DFT results

niobium palladium silicide NbPdSi in No. 107 by DFT (r2SCAN) → heat of formation -0.41 eV per atom